Formula & Case & Method & Remark & ⁴⁷Ti isotropic hyperfine coupling constant [MHz] & Axial component of the ⁴⁷Ti hyperfine tensor, (A∥ − a_iso)/2 [MHz] \\
\hline
anatase TiO2 & copper substitutional on titanium, charge -1, spin 1, about D2d symmetry, nucleus: Ti with 6 O at 1.87 to 1.98 Å, 3.74 Å from the atom with the most spin, mean of 4 alike & PBEsol on HSE06 geometries & hardly checked against measurements for such a metal & -1.44 & -0.57 \\